First-principles data

VSiO3, (001) film, about 10 Å thick (on the ordered crystal's own axes) by GGA-PBEsol (remark: not the ground state) -> maximum local spin moment 2.064 μ_B
triclinic Ti$_{2}$Pt$_{2}$S$_{6}$TeSe (No. 1) by MACE-MPA-0+D3(BJ) (machine-learned potential) -> volume per atom 19.7 Å³/atom
NpSeO$_{5}$, nanosheet by GGA-PBEsol -> E$_{vac}$ − E$_{CBM}$ 5.55 eV
tetragonal Fe$_{8}$Sn (No. 139), (001) facet, 5.3 Å thick by HSE -> near-Fermi-level density of states (DOS, window half-width ≈ 0.2 eV) 0.305 states/eV per atom, spin polarisation in the vicinity of the Fermi level -8.20 %, maximum local spin moment 3.207 μ_B
ZnSnSb2 (I-42d) by HSE -> calculated widest band gap in the vicinity of the Fermi level 0.414 eV, calculated energy separation between the highest filled and lowest empty states 0.414 eV; vs observed: band gap = 0.4 eV (chalcopyrite)
BiAsSe$_{3}$, neutral selenium vacancy (next to 3 Bi) in a sheet, calculated in a cell of 45 atoms by DFT-LDA (remark: doubtful) -> E$_{vac}$ − E$_{CBM}$ 5.10 eV
monoclinic PbSn$_{5}$Se$_{6}$ (No. 12) by r2SCAN-L (remark: doubtful: the cell's symmetry or starting geometry may have kept it from a lower structure) -> calculated energy separation between the highest filled and lowest empty states 0.000 eV
Mn2CoSb (F-43m), neutral Co-on-Mn antisite (next to 4 Mn and 4 Sb), 32-atom cell by r2SCAN+rVV10 (remark: doubtful: the run may have ended in a false, metastable or unconverged electronic or spin state) -> near-Fermi-level density of states (DOS, window half-width ≈ 0.4 eV) 0.702 states/eV per atom, spin polarisation in the vicinity of the Fermi level -55.88 %, net spin magnetic moment per cell 69.2 μ_B, maximum local spin moment 3.807 μ_B
SrAu3Ge (C2/m), neutral Sr vacancy, 30-atom cell by vdW-DF3-opt1 (remark: doubtful: the average over energy may be far from the value at the Fermi level itself, and can even change the other way) -> near-Fermi-level density of states (DOS, window half-width ≈ 0.4 eV) 0.329 states/eV per atom
Pb3SnS2Se2 (P4/mmm), (110) surface, 14.9 Å film by DFT-LDA -> IP 4.23 eV
ZnS (Cm), Si substituting for Zn (site 2 of 5), 1 in 15 by MS0 -> calculated widest band gap in the vicinity of the Fermi level 1.430 eV, calculated energy separation between the highest filled and lowest empty states 1.430 eV; vs observed: undoped ZnS (phase not stated): band gap = 3.54 eV (bulk)
tetragonal SrPdMnGe$_{2}$ (No. 119), neutral antisite manganese on the palladium sublattice, calculated in a cell of 25 atoms by MS2 (remark: doubtful: the run may have ended in a false, metastable or unconverged electronic or spin state) -> spin polarisation in the vicinity of the Fermi level 14.60 %, net spin magnetic moment per cell 22.05 μ_B